Computed values

Task: estimate the rev-vdW-DF2 result for Hg2 S4 Sn1 Zn1 in P-42m, no. 111 (remark: doubtful: the cell and its end members may not have kept one structure).
Answer: ΔH_mix relative to SnHg3S4 (P-43m) and SnZn3S4 (P-43m) -5.593 meV per atom